Nd(IO3)3 [P21/c], O-site Cl (Cl_O), 4e Wyckoff site, (x, y, z) = (0.33, 0.59, 0.88); r2SCAN with HSE06 band edges (remark: further charges may be stable; 4f levels left out); (+/−) thermodynamic transition level above the valence band edge: 2.55 eV; (+/−) thermodynamic transition level below the conduction band edge: 2.36 eV
copper zirconium selenide (Cu2ZrSe3) [P21/m]; r2SCAN+rVV10; E_exfol: 18.4 meV/Å²; E_exf: 64 meV/atom; ionization potential (IP) of the isolated layer: 5.06 eV; single-layer electron affinity: 4.51 eV
lithium titanium fluoride (LiTiF5) [C2/c], F-site S (S_F), 4e Wyckoff site, (x, y, z) = (0, 0.93, 0.25); r2SCAN with HSE06 band edges (remark: further charges may be stable); ZPL for capture of a valence-band hole (initial charge state -1): 4.29 eV; dFC (hole capture, initial charge state -1): 1.64 eV; average phonon energy for hole capture in charge state -1: 54 meV; lower bound on the Huang–Rhys factor S for hole capture in charge state -1: 30.7; classical barrier ΔEb for non-radiative hole capture in the -1 charge state: 1.07 eV; photoluminescence peak energy for radiative recombination of a valence-band hole with the defect in charge state -1: 2.65 eV
yttrium iron silicide (YFe2Si2) [I4/mmm], (101) face, half a plane of Y termination above Fe; r2SCAN; isotropic part of the surface stress tensor (positive for tension): -0.1 N/m
magnesium titanium rhodium boride (Mg2TiRh5B2) [P4/mbm], (110) face, 2 Rh termination above Mg2Rh2B2; r2SCAN; E_vac − EF: 4.04 eV
PbB4O7 [Pmn21], O-site N (N_O), 4b (0.22, 0.87, 0.32); r2SCAN with HSE06 band edges; number of unpaired electrons per defect of charge +2: 1; number of unpaired electrons per defect of charge +1: 0.00; number of unpaired electrons per defect of charge 0: 1; number of unpaired electrons per defect of charge -1: 0.00
CuScSb2S5 [Cmc21], Sb on Sc's site; DD-RSH-CAM (remark: further charges may be stable); (2+/0) thermodynamic transition level above the valence band edge: 0.45 eV; (2+/0) thermodynamic transition level below the conduction band edge: 1.23 eV
D03 Ta3W, (110) face, Ta3W termination above Ta3W; r2SCAN; E_vac − EF: 4.83 eV